Compound & Space group & Case & Theory & DOS near E$_{F}$ (about ±0.4 eV) [states/eV per atom] \\
\hline
TaNbS2Se2 & P3m1 & As substituting for S (next to 3 Nb), 25% As & PBE+D3(BJ) & 0.748 \\